According to r2SCAN, an Au interstitial (Au_i) in rhombohedral BaTiO3 in R3m has a nearest-neighbour Au–O distance, charge state +3 of 1.99 Å and a nearest-neighbour Au–O distance, charge state +1 of 1.94 Å.